Computed values

ordered PbI$_{0.25}$Cl$_{1.75}$ (Pm, no. 6); vdW-DF-cx; volume: 27 Å³ per atom
AuCu$_3$Sn$_4$ (P2/m, no. 10), pressure: 3 GPa; GGA-PBE; volume: 20 Å³ per atom
TaWNb$_2$P$_4$ (Amm2, no. 38); AM05; volume: 15 Å³ per atom
MgCd4ZnS6 (P3m1), +1.2% biaxial strain in the (10-10) plane; GGA-PBEsol; volume: 24 Å³ per atom